RPBE//rev-vdW-DF2 gives the reaction Ni(iPr-dad)2* → Ni(iPr-dad)* + iPr-dad* on Al/Ni-terminated NiAl(110) precovered with 7.3 CH3 per nm² (1.64 nm² cell, iPr-dad: 1,4-diisopropyl-1,4-diazabutadiene) an apparent activation barrier, referenced to the gas-phase reactant of 2.80 eV.

r²SCAN molecular dynamics gives one impact of a neutral 50 eV Ar atom on reconstructed adsorbate-free β-Si₃N₄(0001) (angle of incidence 55° (normal = 0°), 0.82 Å from N 0.5 Å below the top and 1.53 Å from Si 1.9 Å below the top, 0 K, depth below the topmost host atom, negative for positions above it) (remark: one trajectory, not a mean) a projectile kinetic energy Ek at time 115.5 fs of 4.31 eV.

TASK predicts that a Si vacancy defect near the (111) Si/SiO₂ interface (7.8 Å deep on the Si side of interface 2, 4 Si bonds at the site) (remark: one site in one model; shallow levels aren't counted; a nearby site is lower; a lower state of another sort isn't counted) has a most stable defect charge state with the Fermi energy at the top of the silicon valence band of 0.00 e and a defect charge state with the Fermi level at the Si conduction band edge of -2 e.

HSE predicts that the (Zr_Si + Ga_Si) complex in α-quartz silica (charge 0, spin 1/2, about C1 symmetry, nucleus: Ga with 4 O at 1.75 to 1.93 Å, part of the defect, 1.93 Å from the atom with the most spin) (remark: HSE06, which gave the structure, may spread the hole too far; the isotropic part lacks core polarization) has a smallest-magnitude principal value of the ⁶⁹Ga hyperfine tensor of -71.4 MHz, an intermediate-magnitude principal value of the ⁶⁹Ga hyperfine tensor of -72.9 MHz and a gallium-69 hyperfine parameter along the principal axis of strongest coupling of -75.7 MHz.